Computed values

Task: estimate the r2SCAN result for Mg at a substitutional site in cubic diamond (carbon) (charge state 0, 2 unpaired spins) (remark: rough, as its spin state depends on the k-points; rough, as a distortion around the defect is nearly unstable; sensitive to a small gap between the defect's levels).
Answer: Mg–C stretching force constant for the nearest C atom 25.7 eV/Å² and radial force constant kr between Mg and each of the 2nd to 4th closest neighbouring C atoms 16.4 eV/Å²